Calculated properties

Formula	Functional	Remark	ETS − EIS, with the reactants adsorbed separately as the initial state [eV]
reaction Ru(Cp)* + O* → Ru* + cyclo[CH(O)CHCHCHCH]* on Ru(10-11)	rev-vdW-DF2	this method missed its lab check; the path may rise further; a lower path, on which other bonds change too, may exist; only an estimate, as no saddle converged	2.49
surface reaction CH2CCCHCHCH(ads) + O(ads) → CH2CCCHCHC(ads) + OH(ads) on Rh(211)	r²SCAN+rVV10//rev-vdW-DF2	the same calculation in rev-vdW-DF2 missed its lab check; the slab's lower magnetic state isn't used	1.17